Calculated properties

We ran DFT (r2SCAN) on CsTlTiF<sub>6</sub> (space group P312) and found that its average Bader volume of Cs is 38.9 Å^3, its average Bader volume of Tl is 32.1 Å^3, its average Bader volume of Ti is 6.5 Å^3 and its average Bader volume of F is 17.2 Å^3.
We ran r2SCAN+rVV10 on K<sub>8</sub>O<sub>3</sub>I<sub>2</sub> (space group C2/m) and found that its average Bader volume of K is 23.6 Å^3, its average Bader volume of O is 24.2 Å^3 and its average Bader volume of I is 64.7 Å^3.
When C18H12CuN6S4 (space group P-1) is calculated with r2SCAN+rVV10, the average Bader volume of Cu is 14.6 Å^3, the average Bader volume of C is 10.5 Å^3, the average Bader volume of N is 19.4 Å^3, the average Bader volume of H is 5.2 Å^3 and the average Bader volume of S is 27.5 Å^3.
We ran DFT (r2SCAN) on SrSn<sub>2</sub>Ge<sub>2</sub> (space group P-3m1) and found that its average Bader volume of Sr is 20.7 Å^3, its average Bader volume of Sn is 29.9 Å^3 and its average Bader volume of Ge is 30.1 Å^3.
We ran DFT (r2SCAN) on Sr<sub>3</sub>MgSiN<sub>4</sub> (space group Pnna) and found that its average Bader volume of Sr is 18.1 Å^3, its average Bader volume of Mg is 5.4 Å^3, its average Bader volume of Si is 3.7 Å^3 and its average Bader volume of N is 19.9 Å^3.
When Mg<sub>14</sub>VZn (space group P-6m2) is calculated with DFT (r2SCAN), the average Bader volume of Mg is 15.2 Å^3, the average Bader volume of V is 63.6 Å^3 and the average Bader volume of Zn is 41.6 Å^3.
We ran DFT (r2SCAN) on Y<sub>3</sub>Al<sub>2</sub>Si<sub>2</sub> (space group Immm) and found that its average Bader volume of Y is 17.3 Å^3, its average Bader volume of Al is 15.9 Å^3 and its average Bader volume of Si is 33.8 Å^3.
When C4H8N2O6U (space group C2/c) is calculated with r2SCAN+rVV10, the average Bader volume of N is 12.3 Å^3, the average Bader volume of H is 5.1 Å^3, the average Bader volume of U is 14.7 Å^3, the average Bader volume of C is 8.1 Å^3 and the average Bader volume of O is 14.7 Å^3.
We ran DFT (r2SCAN) on Hf<sub>3</sub>Ga<sub>5</sub> (space group Cmcm) and found that its average Bader volume of Hf is 15.3 Å^3 and its average Bader volume of Ga is 18.3 Å^3.
When Pt<sub>5</sub>Al (space group Cmmm) is calculated with DFT (r2SCAN), the average Bader volume of Pt is 17.0 Å^3 and the average Bader volume of Al is 4.8 Å^3.
We ran r2SCAN+rVV10 on MgCd<sub>5</sub>Cl<sub>12</sub> (space group C2/m) and found that its average Bader volume of Mg is 5.6 Å^3, its average Bader volume of Cd is 15.7 Å^3 and its average Bader volume of Cl is 29.2 Å^3.
When IrPdIn<sub>2</sub> (space group Fm-3m) is calculated with DFT (r2SCAN), the average Bader volume of Ir is 21.4 Å^3, the average Bader volume of Pd is 17.3 Å^3 and the average Bader volume of In is 14.9 Å^3.
When C<sub>4</sub>H<sub>7</sub>N<sub>3</sub>O<sub>2</sub> (space group P2<sub>1</sub>/c) is calculated with r2SCAN+rVV10, the average Bader volume of C is 7.9 Å^3, the average Bader volume of H is 3.2 Å^3, the average Bader volume of O is 17.2 Å^3 and the average Bader volume of N is 14.8 Å^3.
We ran DFT (r2SCAN) on AlRh2O6 (space group P42/mnm) and found that its average Bader volume of Al is 3.2 Å^3, its average Bader volume of Rh is 10.3 Å^3 and its average Bader volume of O is 10.8 Å^3.
When SrLaAuSeS<sub>2</sub> (space group Cmcm) is calculated with r2SCAN+rVV10, the average Bader volume of Sr is 19.5 Å^3, the average Bader volume of La is 20.6 Å^3, the average Bader volume of Au is 23.1 Å^3, the average Bader volume of Se is 29.9 Å^3 and the average Bader volume of S is 30.0 Å^3.
We ran DFT (r2SCAN) on LiMgTl (space group P63/mmc) and found that its average Bader volume of Li is 3.8 Å^3, its average Bader volume of Mg is 9.6 Å^3 and its average Bader volume of Tl is 47.9 Å^3.